Computed values

Crystal	Method	Remark	Result
pseudomorphic niobium on magnesium (0001)	r²SCAN+rVV10	this method missed its lab check on wetting	ΔE per atom for adding monolayer 1 from unstrained bulk metal (< 0 for wetting) 1.80 eV; energy change per atom on transferring metal from its unstrained bulk to monolayer 2 -0.20 eV; energy change per atom on transferring metal from its unstrained bulk to monolayer 3 0.20 eV; formation energy of the first monolayer per unit area, from the bulk metal and the bare substrate 3.30 J/m^2; Eb per atom at 1 ML vs. free atoms (positive = bound) 4.96 eV; overlayer-to-subsurface energy difference per atom, E_sub − E_surf, for the first ML capped by one substrate layer -0.72 eV
pseudomorphic Zn on Nb(110)	rev-vdW-DF2	the same calculation in r2SCAN+rVV10 missed its lab check on wetting	ΔE per atom for adding monolayer 1 from unstrained bulk metal (< 0 for wetting) -0.52 eV; energy change per atom on transferring metal from its unstrained bulk to monolayer 2 0.00 eV; energy change per atom on transferring metal from its unstrained bulk to monolayer 3 0.03 eV; formation energy of the first monolayer per unit area, from the bulk metal and the bare substrate -1.09 J/m^2; Eb per atom at 1 ML vs. free atoms (positive = bound) 1.62 eV; overlayer-to-subsurface energy difference per atom, E_sub − E_surf, for the first ML capped by one substrate layer 0.91 eV
pseudomorphic copper on cobalt (0001)	r²SCAN+rVV10	this method missed its lab check on wetting	ΔE per atom for adding monolayer 1 from unstrained bulk metal (< 0 for wetting) -0.08 eV; energy change per atom on transferring metal from its unstrained bulk to monolayer 2 -0.02 eV; energy change per atom on transferring metal from its unstrained bulk to monolayer 3 0.01 eV; formation energy of the first monolayer per unit area, from the bulk metal and the bare substrate -0.24 J/m^2; Eb per atom at 1 ML vs. free atoms (positive = bound) 4.21 eV; overlayer-to-subsurface energy difference per atom, E_sub − E_surf, for the first ML capped by one substrate layer 0.42 eV
pseudomorphic copper on gold (111)	rev-vdW-DF2	the same calculation in r2SCAN+rVV10 missed its lab check on wetting	ΔE per atom for adding monolayer 1 from unstrained bulk metal (< 0 for wetting) 0.41 eV; energy change per atom on transferring metal from its unstrained bulk to monolayer 2 0.14 eV; energy change per atom on transferring metal from its unstrained bulk to monolayer 3 0.21 eV; formation energy of the first monolayer per unit area, from the bulk metal and the bare substrate 0.89 J/m^2; Eb per atom at 1 ML vs. free atoms (positive = bound) 3.19 eV; overlayer-to-subsurface energy difference per atom, E_sub − E_surf, for the first ML capped by one substrate layer -0.46 eV
pseudomorphic cobalt on osmium (0001)	GGA-PBEsol	the same calculation in r2SCAN+rVV10 missed its lab check on wetting	ΔE per atom for adding monolayer 1 from unstrained bulk metal (< 0 for wetting) 0.03 eV; energy change per atom on transferring metal from its unstrained bulk to monolayer 2 0.19 eV; energy change per atom on transferring metal from its unstrained bulk to monolayer 3 0.30 eV; formation energy of the first monolayer per unit area, from the bulk metal and the bare substrate 0.07 J/m^2; Eb per atom at 1 ML vs. free atoms (positive = bound) 5.79 eV; overlayer-to-subsurface energy difference per atom, E_sub − E_surf, for the first ML capped by one substrate layer 0.41 eV
pseudomorphic titanium on iridium (111)	GGA-PBEsol	the same calculation in r2SCAN+rVV10 missed its lab check on wetting	ΔE per atom for adding monolayer 1 from unstrained bulk metal (< 0 for wetting) -0.58 eV; energy change per atom on transferring metal from its unstrained bulk to monolayer 2 0.01 eV; energy change per atom on transferring metal from its unstrained bulk to monolayer 3 0.17 eV; formation energy of the first monolayer per unit area, from the bulk metal and the bare substrate -1.47 J/m^2; Eb per atom at 1 ML vs. free atoms (positive = bound) 6.41 eV; overlayer-to-subsurface energy difference per atom, E_sub − E_surf, for the first ML capped by one substrate layer -0.94 eV
pseudomorphic vanadium on nickel (110)	rev-vdW-DF2	the same calculation in r2SCAN+rVV10 missed its lab check on wetting	ΔE per atom for adding monolayer 1 from unstrained bulk metal (< 0 for wetting) 0.01 eV; formation energy of the first monolayer per unit area, from the bulk metal and the bare substrate 0.02 J/m^2
epitaxial Ag film lattice-matched in plane to bare Ti-terminated TiN(111)	rev-vdW-DF2	the same calculation in r2SCAN+rVV10 missed its lab check on wetting; the slab's magnetism may be an artefact	ΔE per atom for adding monolayer 1 from unstrained bulk metal (< 0 for wetting) -0.61 eV; energy change per atom on transferring metal from its unstrained bulk to monolayer 2 -0.03 eV; energy change per atom on transferring metal from its unstrained bulk to monolayer 3 0.05 eV; formation energy of the first monolayer per unit area, from the bulk metal and the bare substrate -1.27 J/m^2; Eb per atom at 1 ML vs. free atoms (positive = bound) 3.38 eV